(010)-oriented CN4Zr5 surface (Immm), 6.9 Å thin film; r²SCAN; mean nearest-neighbor separation: 2.238 Å; slab thickness between the outermost nuclei: 4.727 Å; minimum interatomic distance: 2.162 Å
(110)-oriented AgPd2Zr surface (P4/mmm), 4.8 Å thin film; r²SCAN; mean nearest-neighbor separation: 2.674 Å; slab thickness between the outermost nuclei: 2.793 Å; minimum interatomic distance: 2.630 Å
WPd4, (001) film, about 8 Å thick, with Ni for the outermost Pd; GGA-PBEsol; mean nearest-neighbor separation: 2.484 Å; vertical distance between the top and bottom atoms: 5.267 Å; substituent–host NN distance in the slab: 2.453 Å
(100)-oriented Ge2NdRu2 surface (I4/mmm), 8.4 Å thin film; r²SCAN; mean nearest-neighbor separation: 2.569 Å; slab thickness between the outermost nuclei: 6.545 Å; minimum interatomic distance: 2.402 Å
Ti6GaN (R-3), (11-20) surface, 3.8 Å film; r²SCAN; mean nearest-neighbor separation: 2.094 Å; slab thickness between the outermost nuclei: 2.892 Å; minimum interatomic distance: 1.952 Å
VSn4Se10 (C2/m), sheet, 1 layer; rVV10; mean nearest-neighbor separation: 2.677 Å; vertical distance between the top and bottom atoms: 3.503 Å; lattice parameter a: 3.797 Å; lattice constant b: 33.65 Å
In3GaTe2Se2 (Pm), sheet, 1 layer; HSE06+D3; mean nearest-neighbor separation: 2.645 Å; vertical distance between the top and bottom atoms: 5.567 Å; lattice parameter a: 4.103 Å; lattice constant b: 7.111 Å
MgPdGa (Pnma), (010) surface, 8.3 Å film; r²SCAN; mean nearest-neighbor separation: 2.580 Å; slab thickness between the outermost nuclei: 6.467 Å; minimum interatomic distance: 2.493 Å
(100)-oriented O2Te surface (Ima2), 10.4 Å thin film; HSE; mean nearest-neighbor separation: 1.870 Å; slab thickness between the outermost nuclei: 9.001 Å; minimum interatomic distance: 1.791 Å
Ti6CN2O3 (C2/m), (100) surface, 6.4 Å film; r²SCAN; mean nearest-neighbor separation: 2.059 Å; slab thickness between the outermost nuclei: 4.508 Å; minimum interatomic distance: 2.007 Å
(100)-oriented InRh4Sn6 surface (I-42m), 10.3 Å thin film; r²SCAN; mean nearest-neighbor separation: 2.632 Å; slab thickness between the outermost nuclei: 9.032 Å; minimum interatomic distance: 2.533 Å
C5Ta3V2, (100) thin film, approximately 9 Å thick, {211} in cubic notation, with tungsten replacing the outermost tantalum; GGA-PBEsol; mean nearest-neighbor separation: 1.998 Å; vertical distance between the top and bottom atoms: 7.573 Å; substituent–host NN distance in the slab: 1.887 Å
CaRuY2, (110) thin film, ~10 Å thick, indexed on the ordered crystal's axes, outermost Ca replaced by Ba; GGA-PBEsol; mean nearest-neighbor separation: 3.034 Å; vertical distance between the top and bottom atoms: 9.064 Å; substituent–host NN distance in the slab: 3.925 Å
MnCo2Al (Fm-3m), (110) surface, 8.0 Å film; GGA-PBEsol; mean nearest-neighbor separation: 2.389 Å; slab thickness between the outermost nuclei: 6.173 Å; minimum interatomic distance: 2.341 Å
(100)-oriented Co4Ni2Ru surface (I4mm), 3.8 Å thin film; GGA-PBEsol; mean nearest-neighbor separation: 2.330 Å; slab thickness between the outermost nuclei: 2.414 Å; minimum interatomic distance: 2.226 Å
Co2Pt4CuAl (Cm), (010) surface, 5.4 Å film; r²SCAN; mean nearest-neighbor separation: 2.490 Å; slab thickness between the outermost nuclei: 4.215 Å; minimum interatomic distance: 2.371 Å
(11-20)-oriented AlLuMgO4 surface (R3m), 6.7 Å thin film; HSE; mean nearest-neighbor separation: 1.898 Å; slab thickness between the outermost nuclei: 5.229 Å; minimum interatomic distance: 1.747 Å
Ag2Zn3Ga2 (C2/m), (100) surface, 4.3 Å film; r²SCAN; mean nearest-neighbor separation: 2.661 Å; slab thickness between the outermost nuclei: 2.961 Å; minimum interatomic distance: 2.532 Å
ScZr2Ni2 (P4/mbm), (100) surface, 10.9 Å film; r²SCAN; mean nearest-neighbor separation: 2.583 Å; slab thickness between the outermost nuclei: 8.976 Å; minimum interatomic distance: 2.511 Å
(110)-oriented Ir4NiW5 surface (P4/mmm), 3.9 Å thin film; r²SCAN; mean nearest-neighbor separation: 2.530 Å; slab thickness between the outermost nuclei: 1.797 Å; minimum interatomic distance: 2.418 Å
(11-20)-oriented O3PtSr surface (R-3), 5.5 Å thin film; r²SCAN; mean nearest-neighbor separation: 2.002 Å; slab thickness between the outermost nuclei: 5.188 Å; minimum interatomic distance: 1.829 Å
(010)-oriented CSi3Sn2 surface (Cm), 5.8 Å thin film; r²SCAN; mean nearest-neighbor separation: 2.118 Å; slab thickness between the outermost nuclei: 4.854 Å; minimum interatomic distance: 1.761 Å
(110)-oriented Cr4V5Zn surface (P4/mmm), 4.1 Å thin film; r²SCAN; mean nearest-neighbor separation: 2.294 Å; slab thickness between the outermost nuclei: 2.550 Å; minimum interatomic distance: 2.182 Å
SrIrIn2 (Cmcm), (001) surface, 12.1 Å film; r²SCAN; mean nearest-neighbor separation: 2.819 Å; slab thickness between the outermost nuclei: 11.00 Å; minimum interatomic distance: 2.690 Å